formula & system & method & remark & result \\
\hline
Mn occupying an interfacial Si site in the coincidence-matched Si-terminated CoSi$_2$(111)/Ru(0001) heterostructure & occupying the Si lattice site 0.9 Å from the boundary plane, 0.86 nm² of interface per impurity atom, 7:13 surface cell coincidence, in-plane misorientation 5.2°, Ru slab strained by 2% and 2% & r2SCAN & not checked against measurements; an idealized interface, with no sites tried inside the Ru & segregation energy relative to a substitutional site in bulk CoSi$_2$ (negative = favorable segregation) 0.73 eV \\
Cu substituting for Si at the coincidence CoSi$_2$–w-AlN interface (Si-terminated CoSi$_2$(111), N-terminated AlN(000$\bar{1}$)) & area per solute 1.10 nm², supercell with 9:13 surface cells, rotation angle 13.9°, in-plane strains in AlN of 0.7% and 0.7% & r2SCAN & not checked against measurements; an idealized interface, with no sites tried inside the AlN & lowest segregation energy, referenced to a substitutional site in bulk CoSi$_2$ (negative values favour segregation) -1.30 eV \\
Ag substituted on the Co sublattice at the Si-terminated CoSi$_2$(111) ‖ β-Si$_3$N$_4$(0001) coincidence interface & area per solute 0.49 nm², supercell with 4:1 surface cells, rotation angle 0°, in-plane strains in Si$_3$N$_4$ of -1.2% and -1.2% & r2SCAN & not checked against measurements; an idealized interface, with no sites tried inside the Si3N4; depends on the coverage, as the cell is narrow & lowest segregation energy, referenced to a substitutional site in bulk CoSi$_2$ (negative values favour segregation) -0.95 eV \\
Si-terminated CoSi$_2$(111)/N-terminated TaN(0001) (WC type) coincidence interface with Cl on the Co site & area per solute 0.86 nm², supercell with 7:12 surface cells, rotation angle 10.9°, in-plane strains in TaN of -2.2% and -2.2% & RPBE & not checked against measurements; an idealized interface, with no sites tried inside the TaN; a lower structure may exist; the clean interface may be only metastable & lowest segregation energy, referenced to a substitutional site in bulk CoSi$_2$ (negative values favour segregation) -1.33 eV \\